r2SCAN gives rhombohedral Ti₄CN₃ (R3̄m, rhombohedral) a compression modulus of 288 GPa. r2SCAN predicts that Heusler Co₂TiSn (Fm3̄m, cubic) has a compression modulus of 172 GPa. r²SCAN+rVV10 gives hexagonal Ti₂InO (P6₃/mmc, hexagonal) a compression modulus of 154 GPa. r²SCAN+rVV10 gives hexagonal ordered MgSe₀.₇₅S₀.₂₅ (P6₃/mmc, hexagonal) a compression modulus of 57 GPa. r2SCAN predicts that cubic ScRhSe (F4̄3m, cubic) has a compression modulus of 124 GPa. r2SCAN predicts that orthorhombic VFe₉Co₂Si₄ (Cmmm, orthorhombic) has a compression modulus of 183 GPa. r2SCAN predicts that cubic Tl₂Ta₂Si₃O₁₂ (P2₁3, cubic) has a compression modulus of 113 GPa. r2SCAN predicts that triclinic K₃GeBS₅ (P1̄, triclinic) has a compression modulus of 11 GPa.